First-principles data

- ZnHfO3 [R-3]: r2SCAN+D3(BJ)-ATM static dielectric constant κ 19
- BaPAs [P21/m]: HISS mean atomic volume 27 Å^3/atom
- In5GaAs3PSb2 [P1], -2.4% isotropic strain within the (010) plane: r²SCAN d_max from Ga to its first coordination shell 2.490 Å, relative change in the (010) interplanar spacing 2.426 %
- CaMn2P2 [P-3m1], ε_[0001] = +0.75%, uniaxial: GGA-PBEsol (remark: without LO-TO splitting) ω_max(Γ) 406 cm^-1
- Sr3In2As4 [C2/m]: PET-OMAD-S (machine-learned potential) formation energy from the elements -0.8 eV atom⁻¹
- In3NbO4 [Imm2]: HSE computed minimum direct band gap 2.474 eV
- CoPd3 [P4/mmm], +1% isotropic strain within the (001) plane: CHGNet 0.3.0 (machine-learned potential) (remark: without LO-TO splitting) ω_max(Γ) 159 cm^-1
- KNa2BiBr6 [R3], +1.6% isotropic strain within the (0001) plane: LDA strain energy per atom 1.134 meV per atom, mean in-plane normal stress in the tension-positive convention 0.363 GPa
- Cs2Rb2Au2HCl [P2/m]: MS2 (remark: doubtful: it includes the strain energy of another functional's geometry) formation energy from the elements -0.6 eV atom⁻¹
- ScZr2Mg [I-4m2]: GGA-PBEsol mean atomic volume 22 Å^3/atom
- Cs3LaSc2S6 [Cm]: r²SCAN static dielectric constant κ 14
- Ag2Cu2TiTe4 [I-42m]: r²SCAN (remark: without LO-TO splitting) ω_max(Γ) 274 cm^-1